When Ag_Si in α-quartz SiO2 (charge +1, spin 1, about C1 symmetry, nucleus: O with 2 Si at 1.60 to 1.62 Å, 5.35 Å from the atom with the most spin) is calculated with r²SCAN on HSE06 geometries (remark: a lower, rearranged state exists; may be spin-contaminated), the quadrupole coupling eQVzz/h of ¹⁷O is -4.84 MHz and the net spin on the atom (in its Voronoi cell) is 0.063 electrons.